DFT results

1. Nb₃Al (triniobium aluminide) [#223], free-standing [110] NW (diameter 0.58 nm), longitudinal transport at 300 K, one 11-atom Al₃Nb₈ unit per period: r²SCAN (remark: not checked against measurements; partly reconstructed from the ideal cut; magnetic here, unlike the bulk, perhaps spuriously; functionals differ widely on its moments) G_ball (ΔEF = -0.2 eV) 0.693 G₀, G_ball (ΔEF = -0.1 eV) 0.739 G₀, G_ball (ΔEF = +0.1 eV) 0.681 G₀, G_ball (ΔEF = +0.2 eV) 1.49 G₀
2. TaC [Fm-3m], free-standing 1.27 nm diameter [110] nanowire, 36 atoms per repeat, as Ta18C18, 300 K, current along the wire: PBEsol on rescaled r2SCAN geometries (remark: not checked against measurements; functionals differ widely on its moments; its moments gain little, and may vanish with more k-points) ballistic conductance 9.52 G₀, Sharvin conductance per unit area 0.587 ×10¹⁵ S/m², bulk-normalized ballistic conductance per area 0.543, σ/σ_bulk in the constant relaxation time approximation with τ = τ_bulk 0.211
3. Al3Ti [I4/mmm], free-standing 0.47 nm diameter [110] nanowire, D022 structure, 6 atoms per repeat, as Al4Ti2, 300 K, current along the wire: RPBE on rescaled r2SCAN geometries (remark: not checked against measurements; partly reconstructed from the ideal cut) G_ball (ΔEF = -0.2 eV) 1.17 G₀, G_ball (ΔEF = -0.1 eV) 0.488 G₀, G_ball (ΔEF = +0.1 eV) 0.827 G₀, G_ball (ΔEF = +0.2 eV) 2.28 G₀
4. Al₃Cu₂ [#164], free-standing [10-10] NW (diameter 0.48 nm), longitudinal transport at 300 K, one 9-atom Al₅Cu₄ unit per period: PBEsol on rescaled r2SCAN geometries (remark: not checked against measurements; partly reconstructed from the ideal cut) ballistic conductance 2.00 G₀, Sharvin conductance per unit area 0.843 ×10¹⁵ S/m², bulk-normalized ballistic conductance per area 1.43, σ/σ_bulk in the constant relaxation time approximation with τ = τ_bulk 1.10